First-principles data

Ba₂HgO₂I₂ in No. 12
functional: HSE06
theoretical minimum direct band gap: 4.54 eV

MgCdPN₃ in No. 9
functional: HSEsol
theoretical minimum direct band gap: 4.35 eV
ρ: 5.07 g/cm^3

KAlTe₂ in No. 14
functional: r2SCAN+rVV10
theoretical minimum direct band gap: 2.76 eV

BaSnB₂Se₆ in No. 148
functional: HSE06
theoretical minimum direct band gap: 1.44 eV